Computed values

[r²SCAN on HSE06 geometries] bixbyite In2O3 (Ia-3), Hg-on-In substitution (HgIn), charge 0, spin 1/2, on the In site with 6 O at a mean 2.19 Å, about C2 symmetry, nucleus: In with 6 O at 2.11 to 2.22 Å, 4.17 Å from the atom with the most spin, mean of 2 alike: quadrupole coupling eQVzz/h of ¹¹⁵In = 148 MHz, net spin on the atom (in its Voronoi cell) = -0.001 electrons